DD-PBE0 on HSE06 geometries gives a Zr–Mg defect pair (Zr_In–Mg_In) in bixbyite In2O3 [Ia-3, #206] (charge +1, spin 1/2, on the In site with 6 O at a mean 2.18 Å and the In site with 6 O at a mean 2.19 Å, about C1 symmetry, nucleus: In with 6 O at 2.12 to 2.32 Å, 4.82 Å from the atom with the most spin) a C_Q(¹¹⁵In) of -93.3 MHz and a net spin within the atom's Voronoi cell of 0.000 electrons. PBEsol on HSE06 geometries predicts that a Re atom occupying a Ga lattice site (Re_Ga) in GaInO4Zn [P2/m, #10] (Ga and Zn ordered in rows, charge +2, spin 1, about Cs symmetry, nucleus: In with 6 O at 2.15 to 2.31 Å, 3.69 Å from the atom with the most spin) has a C_Q(¹¹⁵In) of 211 MHz and a net spin within the atom's Voronoi cell of 0.007 electrons.